According to PBEsol, a neutral Zn vacancy (site 3 of 4) in Zn7SSe6 in Imm2 (28-atom cell) has a calculated largest spacing between adjacent energy levels near the Fermi level of 1.151 eV and a calculated HOMO-LUMO gap of 0.000 eV. According to HSEsol, a P_N center (next to 2 Al and 4 Y) in monoclinic Y3Sc2AlN6 in Cm (doped with 8.33% phosphorus) has a calculated largest spacing between adjacent energy levels near the Fermi level of 1.091 eV and a calculated HOMO-LUMO gap of 1.091 eV. At the HSE06 level, a La_Ta center in M'-type gadolinium tantalate (site fraction 1/4) shows a calculated largest spacing between adjacent energy levels near the Fermi level of 4.399 eV, a calculated HOMO-LUMO gap of 0.000 eV, a total magnetization of the cell of 26 μ_B and a largest atomic spin magnetic moment of 6.845 μ_B. According to HSE06, Ga3Al2As5 in Cm has a calculated largest spacing between adjacent energy levels near the Fermi level of 1.717 eV and a calculated HOMO-LUMO gap of 1.717 eV. When Al0.40Ga0.60As (alloy, F-43m) is measured, the band gap is 1.92 eV (film, 296 K, band-edge photoluminescence peak energy, composition by AES).